Computed values

Sr2InAlS5 (Cmc21)
functional: r2SCAN
44 component of the elastic stiffness tensor in Voigt notation: 25.2 GPa
55 component of the elastic stiffness tensor in Voigt notation: 36.4 GPa
66 component of the elastic stiffness tensor in Voigt notation: 32.6 GPa

monoclinic lanthanum molybdenum nitride (La2MoN4) (P21/c, monoclinic)
functional: r2SCAN
46 component of the elastic stiffness tensor in Voigt notation: -5.6 GPa

triclinic Cu2U3O8(CO3)2(OH)2·4H2O (P-1, triclinic)
functional: r2SCAN+rVV10
11 component of the elastic stiffness tensor in Voigt notation: 129 GPa
12 component of the elastic stiffness tensor in Voigt notation: 30.1 GPa
13 component of the elastic stiffness tensor in Voigt notation: 30.5 GPa
22 component of the elastic stiffness tensor in Voigt notation: 71.8 GPa
23 component of the elastic stiffness tensor in Voigt notation: 42.8 GPa
33 component of the elastic stiffness tensor in Voigt notation: 64.5 GPa

LaRu2Al10 (Cmcm)
functional: r2SCAN
44 component of the elastic stiffness tensor in Voigt notation: 76.2 GPa
55 component of the elastic stiffness tensor in Voigt notation: 80.6 GPa
66 component of the elastic stiffness tensor in Voigt notation: 62.6 GPa

trigonal Ti-V-Co compound Ti2VCo3 (P-3m1, trigonal)
functional: r2SCAN
11 component of the elastic stiffness tensor in Voigt notation: 289 GPa
12 component of the elastic stiffness tensor in Voigt notation: 126 GPa
13 component of the elastic stiffness tensor in Voigt notation: 107 GPa
33 component of the elastic stiffness tensor in Voigt notation: 301 GPa
44 component of the elastic stiffness tensor in Voigt notation: 82.3 GPa
14 component of the elastic stiffness tensor in Voigt notation: 9.7 GPa

C14H15ClO2 (P21)
functional: r2SCAN+rVV10
11 component of the elastic stiffness tensor in Voigt notation: 15.0 GPa
12 component of the elastic stiffness tensor in Voigt notation: 5.5 GPa
13 component of the elastic stiffness tensor in Voigt notation: 6.6 GPa
22 component of the elastic stiffness tensor in Voigt notation: 19.8 GPa
23 component of the elastic stiffness tensor in Voigt notation: 8.2 GPa
33 component of the elastic stiffness tensor in Voigt notation: 18.0 GPa

monoclinic tantalum molybdenum sulfide (TaMoS4) (Cm, monoclinic)
functional: r2SCAN+rVV10
46 component of the elastic stiffness tensor in Voigt notation: -13.1 GPa

hexagonal Sc-Pt-Au-In compound Sc3PtAuIn3 (P-6, hexagonal)
functional: r2SCAN
11 component of the elastic stiffness tensor in Voigt notation: 160 GPa
12 component of the elastic stiffness tensor in Voigt notation: 75.2 GPa
13 component of the elastic stiffness tensor in Voigt notation: 67.1 GPa
33 component of the elastic stiffness tensor in Voigt notation: 121 GPa
44 component of the elastic stiffness tensor in Voigt notation: 58.6 GPa

monoclinic Ag2Te2Se (C2/m, monoclinic)
functional: r2SCAN+rVV10
11 component of the elastic stiffness tensor in Voigt notation: 64.3 GPa
12 component of the elastic stiffness tensor in Voigt notation: 54.3 GPa
13 component of the elastic stiffness tensor in Voigt notation: 58.0 GPa
22 component of the elastic stiffness tensor in Voigt notation: 60.9 GPa
23 component of the elastic stiffness tensor in Voigt notation: 55.7 GPa
33 component of the elastic stiffness tensor in Voigt notation: 103 GPa

La3RhO6 (R-3)
functional: r2SCAN
15 component of the elastic stiffness tensor in Voigt notation: 5.5 GPa

rhombohedral Sc8P3Te4S (R-3m, rhombohedral)
functional: r2SCAN
11 component of the elastic stiffness tensor in Voigt notation: 155 GPa
12 component of the elastic stiffness tensor in Voigt notation: 39.6 GPa
13 component of the elastic stiffness tensor in Voigt notation: 52.6 GPa
33 component of the elastic stiffness tensor in Voigt notation: 148 GPa
44 component of the elastic stiffness tensor in Voigt notation: 64.7 GPa
14 component of the elastic stiffness tensor in Voigt notation: -16.2 GPa

hexagonal potassium molybdenum arsenide (K2Mo3As3) (P-6m2, hexagonal)
functional: r2SCAN+rVV10
11 component of the elastic stiffness tensor in Voigt notation: 59.4 GPa
12 component of the elastic stiffness tensor in Voigt notation: 18.8 GPa
13 component of the elastic stiffness tensor in Voigt notation: 16.7 GPa
33 component of the elastic stiffness tensor in Voigt notation: 229 GPa
44 component of the elastic stiffness tensor in Voigt notation: 18.3 GPa

monoclinic manganese palladium oxide (MnPdO4) (P21/c, monoclinic)
functional: r2SCAN+U
11 component of the elastic stiffness tensor in Voigt notation: 378 GPa
12 component of the elastic stiffness tensor in Voigt notation: 175 GPa
13 component of the elastic stiffness tensor in Voigt notation: 139 GPa
22 component of the elastic stiffness tensor in Voigt notation: 279 GPa
23 component of the elastic stiffness tensor in Voigt notation: 143 GPa
33 component of the elastic stiffness tensor in Voigt notation: 417 GPa

orthorhombic vanadium tungsten chromium boride (VW3Cr2B4) (Amm2, orthorhombic)
functional: r2SCAN
11 component of the elastic stiffness tensor in Voigt notation: 583 GPa
12 component of the elastic stiffness tensor in Voigt notation: 203 GPa
13 component of the elastic stiffness tensor in Voigt notation: 208 GPa
22 component of the elastic stiffness tensor in Voigt notation: 629 GPa
23 component of the elastic stiffness tensor in Voigt notation: 184 GPa
33 component of the elastic stiffness tensor in Voigt notation: 597 GPa

orthorhombic Nb-Cu-Ga-Al compound NbCuGaAl (Pmmm, orthorhombic)
functional: r2SCAN
44 component of the elastic stiffness tensor in Voigt notation: 107 GPa
55 component of the elastic stiffness tensor in Voigt notation: 86.8 GPa
66 component of the elastic stiffness tensor in Voigt notation: 102 GPa

tetragonal strontium aluminum tungsten oxide (Sr2AlWO6) (I4/mmm, tetragonal)
functional: r2SCAN+U
11 component of the elastic stiffness tensor in Voigt notation: 327 GPa
12 component of the elastic stiffness tensor in Voigt notation: 113 GPa
13 component of the elastic stiffness tensor in Voigt notation: 117 GPa
33 component of the elastic stiffness tensor in Voigt notation: 341 GPa
44 component of the elastic stiffness tensor in Voigt notation: 77.3 GPa
66 component of the elastic stiffness tensor in Voigt notation: 91.9 GPa